formula  case  method  remark  result
non-crystalline In–Ga–Zn oxide with [In]:[Ga]:[Zn] = 2:1:2  Zn atom (bonded to 5 O at 1.93 to 2.29 Å), sample 4, generated by quenching, no defect introduced  r2SCAN  such values missed their lab check; a learned potential made the glass  quadrupole coupling C_Q of ⁶⁷Zn 20.1 MHz; field-gradient asymmetry η 0.74
antipolar orthorhombic (Pbca) ZrO₂ doped with 6.25 cat.% Al, charge-compensated by oxygen vacancies on 1.56% of the O sites  stress-free, Zr₃₀Al₂O₆₃ SQS supercell, one configuration  LDA  not checked against measurements  energy relative to the polar Pca21 phase 6.0 meV per formula unit